Simulation summary

Within r2SCAN+rVV10, the reaction GeCl2(g) + Cl* → GeCl3* (insertion in a surface bond) at a surface Ge atom next to Si on Cl:Si(001)-2×1 (simulation box cross-sectional area: 2.36 nm2) is found to have a Δμ$_{⊥}$ per cell (TS minus unreacted surface, positive toward vacuum) of -0.24 e Å, a net Hirshfeld charge on the reacting Cl centre at the saddle point of -0.11 e and a change in the cell's outward dipole (with the products adsorbed, from the surface before the step) of -0.05 e Å.
Within r2SCAN+rVV10, the etch step F2(g) → 2 F (each on 1 Si) (F2 breaking its F-F bond) on clean Si(100)-p(2×2) surface with buckled dimers (simulation box with 1.18 nm² in-plane area) is found to have an outward dipole moment of the cell with the products adsorbed, relative to the unreacted surface of -0.15 e Å.
Within r2SCAN+rVV10, the etch step (*O)2GeF2 + H2O(g) → (*O)GeF2(OH) + *OH (H2O breaking the Ge-O back bond; once the site has reacted with 1 HF; Ge in place of the reacting Si atom) on low-cristobalite SiO$_{2}$(101) carrying 4.9 single silanol (≡Si–OH) sites per nm² (simulation box with 1.63 nm² in-plane area) is found to have an outward dipole moment of the cell with the products adsorbed, relative to the unreacted surface of -0.17 e Å.
Within r2SCAN+rVV10, the etch step F2(g) → F (on a further Ge) + F (on the site's own Ge), with none of the surface's bonds parted (the first reaction of F2 near the Ge-Ge back bond of (*Ge)2GeF2; once the site has reacted with 1 HF) on H-terminated Ge(100)-(2×1) (one H per dimer atom) (simulation box with 1.28 nm² in-plane area) is found to have an outward dipole moment of the cell with the products adsorbed, relative to the unreacted surface of -0.40 e Å.
Within r2SCAN+rVV10, the etch step (*N)2SiF2 + H2S(g) → (*N)SiF2(SH) + *NH (H2S breaking the Si-N back bond; once the site has reacted with 1 HF; the site also has a dative bond to *NH2) on (0001) surface of β-Si$_{3}$N$_{4}$ terminated by NH$_{2}$ (6.0 nm⁻²) and NH (6.0 nm⁻²) (simulation box with 1.50 nm² in-plane area) is found to have an outward dipole moment of the cell with the products adsorbed, relative to the unreacted surface of -0.25 e Å.